DFT results

CaScAg2Ge2 [No. 164] / LDA / average DOS within approximately ±0.2 eV of the Fermi level: 0.418 states/eV per atom
Ta2NbW8 [No. 12], under an applied pressure of 3 GPa / MACE-MPA-0 (machine-learned potential) / volume: 16 Å³/atom
VCoGe [No. 62], -2.4% (001) biaxial strain / LDA (remark: doubtful: the average over energy may be far from the value at the Fermi level itself, and can even change the other way) / average DOS within approximately ±0.4 eV of the Fermi level: 0.915 states/eV per atom
BaGa2GeO6 [No. 146], ordering with R3 symmetry, 33% of pairs unlike / r²SCAN / direction-averaged hole mass mh (harmonic mean): 1.512 m_e / relative energy taking the R-3 atomic ordering with 67% unlike-species pairs as zero: 84.13 meV/atom
In3GaSe3S [Cm], -2% biaxial strain in the (100) plane / r2SCAN0 / calculated lowest direct bandgap: 2.677 eV
ZrSn2S6 [No. 164], at the lattice parameters of ZrSn2Se6 / r2SCAN+D3(BJ) / avg. NN distance rNN: 2.611 Å / average of the 3 shortest interatomic distances from the S site: 2.611 Å
Hf2PtGe [P21/m], on the lattice of Hf2CoGe / r²SCAN / average DOS within approximately ±0.2 eV of the Fermi level: 0.528 states/eV per atom
Os4O5 [Cmcm], on the lattice of Fe4O5 / r2SCAN+rVV10 / average DOS within approximately ±0.4 eV of the Fermi level: 0.727 states/eV per atom
CoNiSi [No. 62], under an applied pressure of 5 GPa / vdW-DF-C09 / average DOS within approximately ±0.4 eV of the Fermi level: 0.768 states/eV per atom
BiTeSe3 [No. 11], under an applied pressure of 1 GPa / r²SCAN / volume: 31 Å³/atom
PdIn5 [No. 123] / HSE06 (remark: without LO-TO splitting) / highest phonon wavenumber at q = 0 (without LO–TO splitting): 157 cm-1
Sr3Y2MoO9 [No. 164], at the lattice parameters of Ba3Y2MoO9 / GW (G₀W₀@r2SCAN) / calculated lowest direct bandgap: 3.728 eV
Cu3Au-type ScIr3 / PET-OMat-S (machine-learned potential) / volume: 15 Å³/atom
Mo4AlRuN2 [No. 187], -0.5% uniaxial strain parallel to [11-20] / PBEsol / average DOS within approximately ±0.2 eV of the Fermi level: 0.628 states/eV per atom / strain energy per atom: 0.162 meV/atom / stress along the uniaxial loading direction (positive for tension): -1.061 GPa
HfFe2 [No. 227], at the lattice parameters of HfMo2 / PBEsol (remark: without LO-TO splitting) / highest phonon wavenumber at q = 0 (without LO–TO splitting): 203 cm-1
Sr4PBr5 [C2/m] / DD-r2SCANH / calculated lowest direct bandgap: 3.873 eV
Ga5N2PAs2 [No. 160] / PET-MAD-S 1.6 (machine-learned potential) (remark: without LO-TO splitting) / highest phonon wavenumber at q = 0 (without LO–TO splitting): 632 cm-1
Ti5ZnGa2 [No. 139] / PBEsol / volume: 15 Å³/atom
Sc4ZrAg [P4/mmm], +2.4% biaxial strain in the (001) plane, other dimensions held / HSE06 / average DOS within approximately ±0.2 eV of the Fermi level: 0.820 states/eV per atom / strain energy per atom: 12.60 meV/atom / average in-plane stress (tensile positive): 3.384 GPa
Br3F [No. 36] / HSE06+D3 (remark: doubtful) / conduction-band effective mass: 0.94 m_e
V2GaC [P63/mmc], +2% biaxial strain in the (0001) plane / r2SCAN+D3(BJ)-ATM+SOC / average DOS within approximately ±0.2 eV of the Fermi level: 0.562 states/eV per atom / strain energy per atom: 9.211 meV/atom / average in-plane stress (tensile positive): 6.285 GPa
Mo3Co2NiSi3 [No. 156], +1% uniaxial strain parallel to [1-100] / PET-OMat-S (machine-learned potential) / strain energy per atom: 0.341 meV/atom / stress along the uniaxial loading direction (positive for tension): 0.776 GPa
TaMoIr6 [No. 187] / OFR2 / calculated energy gap: 0.0 eV
NiCoSn4 [No. 97] / PBEsol+SOC / average DOS within approximately ±0.2 eV of the Fermi level: 0.454 states/eV per atom
Sr2Mn4Si3Ge [No. 38], under an applied pressure of 8 GPa / BEEF-vdW / magnetic moment: 0.7 Bohr magnetons per atom
Ga7AsSb6 [No. 119] / r²SCAN / conduction-band effective mass: 0.02 m_e
ZnAl2O4 spinel, shear strain of +1.5% between the [001] and [110] directions / HSE06 / calculated lowest direct bandgap: 5.887 eV / direction-averaged hole mass mh (harmonic mean): 0.977 m_e / strain energy per atom: 0.995 meV/atom / tangential stress: 2.256 GPa
ScCr2AlO6 [No. 146] / PBEsol / heat of formation: -2.6 eV per atom
BeZn5Se2Te4 [P3m1] / PBEsol / calculated energy gap: 0.8 eV
FeCo4Pt6Cu [No. 25] / PBEsol / magnetic moment: 1.0 Bohr magnetons per atom
CO2 [Pa-3], at 4 GPa / r2SCAN+D4 (remark: doubtful) / direction-averaged hole mass mh (harmonic mean): 3.221 m_e
C3Si [No. 51], +1.5% (001) biaxial strain / r2SCANh / volume: 8 Å³/atom